{"compound": "zinc-blende GaAs", "space_group": "F-43m", "system": "Ga on As's site next to S on As's site, charge +1, spin 1, about Cs symmetry, nucleus: As with 4 Ga at 2.45 to 2.47 Å, 4.01 Å from the atom with the most spin, mean of 2 alike", "method": "HSE06", "remark": "the ground state is unsure; the isotropic part lacks core polarization; in a test radical the isotropic part was over 25% off the all-electron value", "principal ⁷⁵As hyperfine value (smallest in size) [MHz]": 2.74, "principal ⁷⁵As hyperfine value (middle in size) [MHz]": 4.04, "principal ⁷⁵As hyperfine value (largest in size) [MHz]": 38.9}